Simulation summary

Within r2SCAN+rVV10, the reaction Zr(NMe2)4 → Zr(NMe2)3* + NMe2* (Zr(NMe2)4 = tetrakis(dimethylamido)zirconium) at a full inhibitor layer of aniline (bound by aniline → C6H6N* + ½ H2; 2.7 per nm²) on bare W(110) (1.48 nm² cell) (remark: an unconfirmed saddle) is found to have a reacting Zr-N distance at the transition state of 3.10 Å, a reacting Zr-W distance at the transition state of 4.72 Å and a reacting N-W distance at the transition state of 2.25 Å.